{"compound": "Pd5AuSi", "space_group": "P4/mmm", "method": "r2SCAN", "Drude plasma frequency [eV]": 5.66, "root-mean-square Fermi velocity [×10⁵ m/s]": 7.76, "ρ_0 × λ [×10⁻¹⁶ Ω m²]": 12.4, "minimum unscreened plasma frequency [eV]": 4.70, "max. plasma freq. [eV]": 6.09, "ρλ product along the best axis [×10⁻¹⁶ Ω m²]": 10.9}